| Crystal | Symmetry | Case | Method | Remark | Result | experiment |
|---|---|---|---|---|---|---|
| LaErAl4 | R-3m | H_i defect | r²SCAN | 4f moments left out | binding energy (BE) of one additional H atom -0.15 eV; excess volume of the cell with one added H atom over the pristine cell 3.2 Å^3; H-induced change in net cell magnetic moment (one atom added) 0.00 Bohr magnetons | - |
| rhombohedral WS2 | - | - | r2SCAN+D4 | - | mass density 7.53 g/cm3; energy relative to competing phases -920 meV per atom | density 7.73 g/cm³ (3R) |
| GaIn3Sb4 at −1% strain | - | - | HSE with spin-orbit coupling, exact exchange interpolated by composition | - | energy of the lowest X or L valley above the Γ valley 0.228 eV | - |
| ZB InAs | - | (331) surface | r2SCAN+rVV10 | may be polar | surface energy γ 0.89 J/m² | InAs (F-43m): surface energy 0.43 J/m² (single crystal, (110) face, indentation) |